Calculated properties

| Crystal | System | Theory | Remark | Vacancy binding energy, Eb, with a neighbouring Ti vacancy (positive if attractive) [eV] | Vacancy exchange barrier with a neighboring Ti vacancy [eV] |
|---|---|---|---|---|---|
| Be on Ti's site in amorphous Ru50Ti50 | mean over sites | RPBE on r2SCAN geometries | not checked against measurements; a learned potential made the glass; only 1 site gave a value; sites were chosen for an easy hop of the host's atom | 0.23 | 0.85 |